Calculated properties

We ran LC-ωPBE-D3(BJ)/SMD//B3LYP-D4 on the aqueous cleavage of the Si-O bond of Si(OSiH3)(OH)2-OSiH3 (a cluster model of SiO2) by water (helped by H2PO4⁻) (3 further explicit waters, etchant at 1 mol/L, associative path) (remark: this method missed its lab check; the change with temperature is unreliable) and found that its log10 of the Eyring rate per bond in s⁻¹ (80 °C, 1 mol/L of etchant) is 2.3 and its log10 of the Eyring rate per bond in s⁻¹ (160 °C, 1 mol/L of etchant) is 2.3.